First-principles data

Calculations on the point defect Cl_O (site 1 of 5) in Ba2ScTaO6 [Pmm2, no. 25] (1 of 24 replaced) with GGA-PBE (remark: doubtful) yield a M_tot per cell of 0.333 μB and a maximum atom-resolved spin moment of 0.103 μB.
Calculations on the CsCl-type PdAl(110) surface (4.4 Å thick film) with LDA (VWN) yield an electronic density of states near the Fermi level (within about 0.2 eV) of 0.497 states/eV per atom.
Calculations on the (110) surface of Ag4WO4 [I4/mmm] (9.9 Å film) with GGA-PBE (remark: doubtful: it includes the strain energy of another functional's geometry) yield a surface energy σ of 0.26 J/m².
With DFT-LDA, we obtain for a thin (0001)-oriented layer of LaAl3 (film thickness ~9 Å) (remark: doubtful) a work function Φ of 3.41 eV.